Computed values

Task: estimate the PET-OMat-S (machine-learned potential) result for MoW5 (C2/m, #12) (remark: without LO-TO splitting).
Answer: highest optical phonon frequency at Γ 245 cm^-1